First-principles data

Task: estimate the HSE06-D3(BJ)//r²SCAN+rVV10 result for the reaction O-H* + Hf(MeCp)2Me(OMe) → O-Hf(MeCp)2(OMe)* + CH4 (Hf(MeCp)2Me(OMe) = methoxo(methyl)bis(methylcyclopentadienyl)hafnium) at a full inhibitor layer of acetic acid (bound by AcOH + OH* → C2H3O2* + H2O; 6.7 per nm²), less one molecule per cell, on amorphous HfO2 with 6.7 OH per nm² (1.19 nm² cell) (remark: not checked against measurements; a surface atom is drawn up, over an unknown barrier; one patch of a glass that a learned potential made).
Answer: reaction energy from the separated reactants to the adsorbed products -1.45 eV and overall energy change of reaction from isolated reactants to isolated products -1.26 eV

Q: What does RPBE//r²SCAN+rVV10 give for the etch step (*Si)SiF3 + F(g) → *Si• + SiF4(g) (F• breaking the last Si-Si back bond; once the site has reacted with 2 F2; Ge in place of one of the site's Si neighbours) on Si(100)-(2×1), with one F on each dimer atom (1.18 nm² cell) (remark: not checked against measurements; its electronic state is in doubt)?
A: The reaction energy from the separated reactants to the adsorbed products, before desorption is -4.73 eV and the E_des(product) is -0.27 eV.

Task: estimate the r²SCAN+rVV10//rev-vdW-DF2 result for the reaction BCl* + H* → HCl* + B* on W(110) (remark: not checked against measurements).
Answer: ΔEr (each adsorbed species calculated separately) 1.87 eV

Q: What does r²SCAN+rVV10//rev-vdW-DF2 give for the elementary step *SiI3OC(CH3)(CHC(CH3)(O)) → *SiI2OC(CH3)(CHC(CH3)(O)) + *I on the Si termination of RhSi(011) (structure type MnP, cell axes b < a < c) (remark: not checked against measurements; a lower, chelated state may have been missed)?
A: The ΔEr (each adsorbed species calculated separately) is -1.82 eV.

Task: estimate the rev-vdW-DF2 result for the reaction CH3C(O)NCH2* + O* → CH3C(O)NCH* + OH* on Ru(0001) (remark: not checked against measurements).
Answer: ΔEr (each adsorbed species calculated separately) 0.70 eV

Task: estimate the rev-vdW-DF2//r²SCAN+rVV10 result for the reaction SiH3* → SiH2* + H* (decomposition of an adsorbed fragment; the group's H moves to a surface Ge atom that is three or more bonds from its site, and its Si atom bonds to a surface Ge atom that is two bonds from its site) at the two atoms of one dimer (Ge-SiH3 and Ge-H) on (001)-(2×1) surface of Si with a Ge surface layer one atom thick, clean away from the reaction site (slab model with a 2.36 nm² lateral cell) (remark: not checked against measurements).
Answer: reaction energy for forming the product at the most favourable site found -0.13 eV

Q: What does ωB97M-V//r²SCAN+rVV10 give for the reaction Cl* + H* → HCl(g) (recombinative desorption) at the two atoms of one dimer (Si-Cl and Si-H) on otherwise hydrogen-covered Si0.75Ge0.25(001)-(2×1) surface, epitaxially strained to the Si lattice parameter (−1.0%) (slab model with a 2.36 nm² lateral cell) (remark: not checked against measurements; one random arrangement of the alloy)?
A: The ΔE to the non-interacting products (reaction energy) is 3.15 eV, the reaction energy, final state = products on the surface before desorption is 2.84 eV and the energy required to desorb the gaseous product is 0.31 eV.

Q: What does r²SCAN+rVV10//rev-vdW-DF2 give for the elementary step CNH2* + * → NH2* + C* on Co(0001) (remark: not checked against measurements)?
A: The ΔEr (each adsorbed species calculated separately) is 0.51 eV.